Calculated properties

Q: What does PBE give for ScGaO$_{3}$ (space group R3c) (remark: doubtful: it includes the strain energy of another functional's geometry)?
A: The enthalpy of formation is -2.62 eV atom⁻¹.

Q: What does LDA give for SnBiSbTe$_{4}$ (space group R3m) (remark: doubtful: it includes the strain energy of another functional's geometry)?
A: The enthalpy of formation is -0.20 eV atom⁻¹.